First-principles data

vdW-DF predicts that CsRbO8BrCl (space group R3m) has a V/N of 20 Å³ per atom.
PET-MAD-S 1.6 (machine-learned potential) predicts that ordered Cd0.75Hg0.25Se (space group Pm) has a V/N of 29 Å³ per atom.
HISS gives intermetallic HfRhSn (space group Pnma) a V/N of 19 Å³ per atom.
MACE-MPA-0 (machine-learned potential) gives InAl4PSb4 (space group R3m) a V/N of 29 Å³ per atom.